Calculated properties

Calculations on rhombohedral NiBi$_{2}$HfO$_{6}$ (R3, No. 146) with PBEsol+U yield a net spin moment of 0.20 μ_B/atom. Calculations on AgMnO2 (P63/mmc) (on the lattice of AgNiO2) with GGA-PBEsol yield a net spin moment of 0.54 μ_B/atom. In the lab, unstrained MnCr2O4 (spinel, Fd-3m) shows a saturation moment per atom of 0.171 μB (4 K). Calculations on cubic manganese chromite (F-43m, No. 216) (with the lattice vectors of MnAl$_{2}$O$_{4}$) with GGA-PBEsol yield a net spin moment of 0.86 μ_B/atom. Calculations on tetragonal TiTaCo$_{6}$ (P4/mmm, No. 123) ((100) plane strained biaxially by +4.5%) with GGA-PBEsol yield a net spin moment of 0.56 μ_B/atom.